Calculated properties

cleavage of the Si–Si bond in the Si cluster model SiH2(OH)-SiH2F by aqueous OH⁻, associative attack at 1 molar etchant, with 3 more water molecules included explicitly | DLPNO-CCSD(T)/CBS//B3LYP-D4 plus ωB97M-V/SMD solvation (remark: this method missed its lab check) | ΔG of the product complex vs. separated reactants (25 °C) -103.2 kJ/mol
the aqueous cleavage of the Si-Si bond of Si(OH)3-SiH3 (a cluster model of silicon) by F⁻, 2 further explicit waters, etchant at 1 mol/L, associative path | LC-ωPBE-D3(BJ)/SMD//B3LYP-D4 (remark: this method missed its lab check) | ΔG of the product complex vs. separated reactants (25 °C) -74.2 kJ/mol
the aqueous cleavage of the Si-Ge bond of Si(GeH3)(OH)2-GeH3 (a cluster model of SiGe) by two HF, 3 further explicit waters, etchant at 1 mol/L, its parts already together, associative path | PBE0-D3(BJ)/SMD//B3LYP-D4 (remark: this method missed its lab check) | ΔG of the product complex vs. separated reactants (25 °C) -77.4 kJ/mol
aqueous Si–N cleavage in a silicon nitride cluster model (ring Si(NH2)2NH(SiH2NH)3, site Si(NH2)2-NH, etchant HF), associative attack at 1 molar etchant, with 3 more water molecules included explicitly | LC-ωPBE-D3(BJ)/SMD//B3LYP-D4 (remark: this method missed its lab check) | ΔG of the product complex vs. separated reactants (25 °C) -65.8 kJ/mol
wet-etch step in which HF in water breaks the Si-Ge bond of the SiGe cluster model SiH(GeH3)F-GeH3, associative attack at 1 molar etchant, with 3 more water molecules included explicitly | LC-ωPBE-D3(BJ)/SMD//B3LYP-D4 (remark: this method missed its lab check) | ΔG of the product complex vs. separated reactants (25 °C) -58.4 kJ/mol
aqueous-phase Si–N bond breaking by H3PO4 in silicon nitride modeled by the Si(NH2)3-N(SiH3)2 cluster, associative attack at 1 molar etchant, with 3 more water molecules included explicitly | ωB97M-V/C-PCM//B3LYP-D4 (remark: this method missed its lab check) | ΔG of the product complex vs. separated reactants (25 °C) -89.9 kJ/mol
the aqueous cleavage of the Si-Si bond of Si(SiH3)(OH)F-SiH3 (a cluster model of silicon) by OH⁻, 3 further explicit waters, etchant at 1 mol/L, associative path | ωB97M-V/C-PCM//B3LYP-D4 (remark: this method missed its lab check) | ΔG of the product complex vs. separated reactants (25 °C) -140.6 kJ/mol
Si–N bond-breaking reaction of Si(OH)3-N(SiH3)2 (a cluster representing silicon nitride) with HF and acetic acid in water, 1 M pre-complexed etchant, +3 explicit H2O, associative route | ωB97M-V/SMD//B3LYP-D4 (remark: this method missed its lab check) | ΔG of the product complex vs. separated reactants (25 °C) -27.7 kJ/mol
Ge–Si bond oxidation by aqueous HO2⁻ in the Ge(OSiH3)3-SiH3 cluster model of native-oxide-covered SiGe, 3 extra explicit H2O, [etchant] = 1 M, multistep oxidation pathway | r²SCAN-D4/SMD//B3LYP-D4 (remark: this method missed its lab check) | ΔG of the product complex vs. separated reactants (25 °C) -470.2 kJ/mol
aqueous etch step in which water, assisted by NH3, cleaves the Si-Si bond of the Si cluster model SiH(SiH3)2-SiH3, associative attack at 1 molar etchant, with 3 more water molecules included explicitly | r²SCAN-D4/SMD//B3LYP-D4 (remark: this method missed its lab check) | ΔG of the product complex vs. separated reactants (25 °C) -29.4 kJ/mol
breaking of the Al-O bond in [Al(OH)3-OSi(OH)3]⁻ (a model cluster for aluminum silicate) by H3PO4 in aqueous solution, 3 extra explicit H2O, [etchant] = 1 M, incoming ligand coordinates to the metal first | r²SCAN-D4/SMD//B3LYP-D4 (remark: this method missed its lab check; includes the metal's uptake of water; the metal may hold too few waters; forms with a further bridge, which can be much lower, were left out) | ΔG of the product complex vs. separated reactants (25 °C) -32.5 kJ/mol
F⁻-induced Si–Si bond scission in the silicon model cluster SiH2(OH)–SiH2SiH3 in water, associative attack at 1 molar etchant, with 3 more water molecules included explicitly | ωB97M-V/SMD//B3LYP-D4 (remark: this method missed its lab check) | ΔG of the product complex vs. separated reactants (25 °C) -63.8 kJ/mol
the aqueous cleavage of the Ti-O bond of Ti(OH)2F-OTi(OH)3 (a cluster model of TiO2) by HF2⁻, 3 further explicit waters, etchant at 1 mol/L, a path on which the metal first binds the new group | ωB97M-V/SMD//B3LYP-D4 (remark: this method missed its lab check; includes the metal's uptake of water; the metal may hold too few waters; forms with a further bridge, which can be much lower, were left out) | ΔG of the product complex vs. separated reactants (25 °C) -46.4 kJ/mol
the aqueous cleavage of the Hf-O bond of Hf(OH)3-OY(OH)2(H2O) (a cluster model of doped or mixed HfO2) by acid hydrolysis with H3O⁺, 3 further explicit waters, etchant at 1 mol/L, hydrolysis | ωB97M-V/SMD//B3LYP-D4 (remark: this method missed its lab check; a structure keeps a stray imaginary mode; includes the metal's uptake of water; the metal may hold too few waters; forms with a further bridge, which can be much lower, were left out) | ΔG of the product complex vs. separated reactants (25 °C) -129.3 kJ/mol
aqueous cleavage of the Si-O bond of Si(OPO(OH)2)(OSiH3)2-OSiH3 (a cluster model of SiO2) by water (helped by H3PO4), associative attack at 1 molar etchant, with 3 more water molecules included explicitly | LC-ωPBE-D3(BJ)/SMD//B3LYP-D4 (remark: this method missed its lab check) | ΔG of the product complex vs. separated reactants (25 °C) 14.4 kJ/mol
the aqueous cleavage of the Si-N bond of Si(OH)3-NHSiH3 (a cluster model of silicon nitride) by OH⁻, 3 further explicit waters, etchant at 1 mol/L, associative path | r²SCAN-D4/SMD//B3LYP-D4 (remark: this method missed its lab check) | ΔG of the product complex vs. separated reactants (25 °C) -43.3 kJ/mol
the aqueous cleavage of the Si-O bond of Si(OSi(OH)3)2F-OSi(OH)3 (a cluster model of SiO2) by HF, 3 further explicit waters, etchant at 1 mol/L, associative path | r²SCAN-D4/SMD//B3LYP-D4 (remark: this method missed its lab check) | ΔG of the product complex vs. separated reactants (25 °C) 5.6 kJ/mol
NH4⁺-assisted Si–O cleavage by aqueous HF2⁻ in the Si(OSiH3)F2-OSiH3 model of SiO2, 1 M pre-complexed etchant, +3 explicit H2O, associative route | r²SCAN-D4/SMD//B3LYP-D4 (remark: this method missed its lab check) | ΔG of the product complex vs. separated reactants (25 °C) -8.1 kJ/mol
NH4⁺-assisted Si–Ge cleavage by aqueous HF2⁻ in the Si(GeH3)(OH)2-GeH3 model of SiGe, 1 M pre-complexed etchant, +3 explicit H2O, associative route | PBE0-D3(BJ)/SMD//B3LYP-D4 (remark: this method missed its lab check) | ΔG of the product complex vs. separated reactants (25 °C) -74.7 kJ/mol
H2SO4-mediated Si–O bond hydrolysis in Si(OSiH3)(OH)2–OSiH3 (SiO2 cluster model) in water, 1 M pre-complexed etchant, +3 explicit H2O, associative route | LC-ωPBE-D3(BJ)/SMD//B3LYP-D4 (remark: this method missed its lab check) | ΔG of the product complex vs. separated reactants (25 °C) 39.1 kJ/mol
the aqueous cleavage of the Si-O bond of Si(OH)2-O in the ring Si(OH)2O(SiH2O)2 (a cluster model of strained SiO2) by H3PO4, 3 further explicit waters, etchant at 1 mol/L, associative path | LC-ωPBE-D3(BJ)/SMD//B3LYP-D4 (remark: this method missed its lab check) | ΔG of the product complex vs. separated reactants (25 °C) 7.3 kJ/mol
cleavage of the Si–N bond in the silicon nitride model cluster Si(NH2)2F-NHSiH3 by aqueous HF2⁻ in the presence of NH4⁺, 1 M pre-complexed etchant, +3 explicit H2O, associative route | LC-ωPBE-D3(BJ)/SMD//B3LYP-D4 (remark: this method missed its lab check) | ΔG of the product complex vs. separated reactants (25 °C) -98.5 kJ/mol
Si-O bond-breaking step in the acid hydrolysis of borosilicate glass by aqueous H3O⁺ (cluster model SiF3-OB(OH)2), associative attack at 1 molar etchant, with 3 more water molecules included explicitly | PBE0-D3(BJ)/SMD//B3LYP-D4 (remark: this method missed its lab check; probably too high, as the hydronium must stay beside the bond) | ΔG of the product complex vs. separated reactants (25 °C) 36.5 kJ/mol
H3O⁺-assisted cleavage of the Si–O bond by HF in water for the Si(OH)F2-OSi(OH)3 cluster model of SiO2, 1 M pre-complexed etchant, +3 explicit H2O, associative route | PBE0-D3(BJ)/SMD//B3LYP-D4 (remark: this method missed its lab check) | ΔG of the product complex vs. separated reactants (25 °C) 27.3 kJ/mol
Ti-N bond breaking at the oxidized surface of titanium nitride (modeled by the cluster Ti(OH)3-NHTi(OH)3) by an aqueous Cl⁻ etchant, 3 extra explicit H2O, [etchant] = 1 M, incoming ligand coordinates to the metal first | r²SCAN-D4/SMD//B3LYP-D4 (remark: this method missed its lab check; includes the metal's uptake of water; the metal may hold too few waters; forms with a further bridge, which can be much lower, were left out) | ΔG of the product complex vs. separated reactants (25 °C) -76.7 kJ/mol
wet-etch step in which H3PO4 in water breaks the Ti-O bond of the TiO2 cluster model TiF3-OTi(OH)3, 3 extra explicit H2O, [etchant] = 1 M, incoming ligand coordinates to the metal first | PBE0-D3(BJ)/SMD//B3LYP-D4 (remark: this method missed its lab check; includes the metal's uptake of water; the metal may hold too few waters; forms with a further bridge, which can be much lower, were left out) | ΔG of the product complex vs. separated reactants (25 °C) -3.1 kJ/mol
aqueous reaction in which a water molecule, assisted by NH3, cleaves the Si-F bond of Si(OH)3-F, associative attack at 1 molar etchant, with 3 more water molecules included explicitly | DLPNO-CCSD(T)/CBS//B3LYP-D4 plus ωB97M-V/SMD solvation (remark: this method missed its lab check) | ΔG of the product complex vs. separated reactants (25 °C) 9.2 kJ/mol
Si-N hydrolysis step in acidic wet etching of SiCN (modeled by the Si(NH2)3-NHCH3 cluster) with aqueous H3O⁺, associative attack at 1 molar etchant, with 3 more water molecules included explicitly | LC-ωPBE-D3(BJ)/SMD//B3LYP-D4 (remark: this method missed its lab check) | ΔG of the product complex vs. separated reactants (25 °C) -136.9 kJ/mol
the aqueous cleavage of the Si-O bond of Si(OSiH3)2F-OSiH3 (a cluster model of SiO2) by two HF, 3 further explicit waters, etchant at 1 mol/L, its parts already together, associative path | r²SCAN-D4/SMD//B3LYP-D4 (remark: this method missed its lab check) | ΔG of the product complex vs. separated reactants (25 °C) 16.8 kJ/mol
the aqueous cleavage of the Sc-N bond of Sc(OH)2(H2O)-NHSc(OH)2(H2O) (a cluster model of ScN) by H2O2 (keeping its O-O bond), 3 further explicit waters, etchant at 1 mol/L, a path on which the metal first binds the new group | PBE0-D3(BJ)/SMD//B3LYP-D4 (remark: this method missed its lab check; includes the metal's uptake of water; the metal may hold too few waters; forms with a further bridge, which can be much lower, were left out) | ΔG of the product complex vs. separated reactants (25 °C) -107.3 kJ/mol
the aqueous cleavage of the Si-O bond of Si(OSiH3)2F-OSiH3 (a cluster model of SiO2) by water (helped by F⁻), 3 further explicit waters, etchant at 1 mol/L, associative path | ωB97M-V/C-PCM//B3LYP-D4 (remark: this method missed its lab check) | ΔG of the product complex vs. separated reactants (25 °C) 26.0 kJ/mol
reaction in which aqueous F⁻ cleaves the Ge-H bond of Ge(OH)3-H, associative attack at 1 molar etchant, with 3 more water molecules included explicitly | ωB97M-V/SMD//B3LYP-D4 (remark: this method missed its lab check) | ΔG of the product complex vs. separated reactants (25 °C) -3.5 kJ/mol